| Compound | Space group | System | Method | Remark | Result |
|---|---|---|---|---|---|
| SrHg2Ge2 | I4/mmm, no. 139 | same cell size and shape as SrHg2In2 | OFR2 | - | electronic density of states near the Fermi level (within about 0.2 eV) 0.319 states/eV per atom |
| Mg3BN3 | P4/mmm | - | TASK | - | electron effective mass m* 0.36 m₀ |
| Al3NAs2 | I-4m2, no. 119 | - | GW (G₀W₀@HSE06) | - | theoretical lowest direct band-gap energy E_dir 1.345 eV |
| K2TaNbO6 | Imm2 | +1% biaxial strain in the (010) plane | MACE-MPA-0 (machine-learned potential) | - | cell volume per atom 13.6 Å3/atom |
| Ti2Cu3Ga | R-3m, no. 166 | same cell size and shape as Sc2Cu3Ga | GGA-PBEsol | - | electronic density of states near the Fermi level (within about 0.2 eV) 0.709 states/eV per atom; spin polarisation of the electronic states near the Fermi level 5.90 %; largest local spin magnetic moment μ_spin 1.127 Bohr magnetons |
| Hf4P | Pm-3m, no. 221 | - | r²SCAN | - | electronic density of states near the Fermi level (within about 0.2 eV) 0.821 states/eV per atom |
| RuPdSi2 | Pmc21, no. 26 | - | r²SCAN | - | theoretical energy band gap 0.00 eV |
| SnPb2SiO8 | Immm, no. 71 | - | DSH | - | theoretical lowest direct band-gap energy E_dir 2.480 eV |
| LaZrCo2Ge2 | P-3m1, no. 164 | - | SevenNet-0 (machine-learned potential) | - | elastic stiffness constant C44 33.52 GPa; polycrystalline Poisson's ratio ν (Hill average) 0.348; longitudinal sound velocity v_l (polycrystalline) 4.312 km s⁻¹; isotropic aggregate V_S 2.080 km s⁻¹; Debye temperature derived from elastic moduli 263.9 K |
| RhAl7 | P4/mmm, no. 123 | - | TPSS | - | cell volume per atom 15.3 Å3/atom |
| ordered Cd0.75Zn0.25S | R3m, no. 160 | - | r2SCAN+SOC | doubtful: it includes the strain energy of another functional's geometry | formation enthalpy -0.84 eV/atom |
| Rb2Cd2OSe2 | C2/m, no. 12 | - | r²SCAN | - | mean clamped-ion dielectric constant 4.529; polarization-averaged long-wavelength refractive index 2.128 |
| SnGe | P63mc | +1% uniaxial strain along [0001] | HSE | - | electronic density of states near the Fermi level (within about 0.2 eV) 0.007 states/eV per atom |
| Nb6CN5 | P-31m, no. 162 | - | rSCAN | - | formation enthalpy -1.26 eV/atom |
| TaSbO5 | P4/nmm, no. 129 | - | GGA-PBEsol | - | G_H 46.46 GPa; polycrystalline Young's modulus (Hill) 124.6 GPa; elastic stiffness constant C11 185.2 GPa; elastic stiffness constant C12 116.9 GPa; elastic stiffness constant C13 79.55 GPa |
| Nb4C2SeSTe2 | Cm, no. 8 | - | optPBE-vdW | - | electronic density of states near the Fermi level (within about 0.2 eV) 0.175 states/eV per atom |
| WCu4 | R-3m, no. 166 | - | PET-OMat-S (machine-learned potential) | - | minimum optical phonon frequency ω_min at the Γ point (imaginary modes negative) 60.88 cm⁻¹ |
| Li2PtS2 | Cmc21 | - | GW (G₀W₀@HSE06) | - | theoretical lowest direct band-gap energy E_dir 3.105 eV |
| Fr2KTl3Cl6 | Amm2, no. 38 | - | HSE | - | theoretical energy band gap 4.05 eV |
| VRuTaO6 | P42nm, no. 102 | - | MACE-MPA-0 (machine-learned potential) | - | elastic stiffness constant C44 79.31 GPa; polycrystalline Poisson's ratio ν (Hill average) 0.331 |
| Ca2InSbO6 | C2/m, no. 12 | ε_biax = +1.6% in the (100) plane | GGA-PBEsol | - | cell volume per atom 12.9 Å3/atom |
| Ca4OS3 | Pmn21, no. 31 | - | GGA-PBEsol | - | minimum optical phonon frequency ω_min at the Γ point (imaginary modes negative) 41.73 cm⁻¹ |
| ordered Sn0.5Ge0.5Pb3 | P3m1, no. 156 | - | PET-MAD-S 1.6 (machine-learned potential) | without LO-TO splitting | ω_max(Γ) 174 cm⁻¹ |
| MoNiSi | Imma, no. 74 | - | r²SCAN | - | electronic density of states near the Fermi level (within about 0.2 eV) 0.607 states/eV per atom; direction-averaged Drude plasma frequency 3.328 eV; bulk resistivity × MFP, directional mean 14.42 10⁻¹⁶ Ω m² |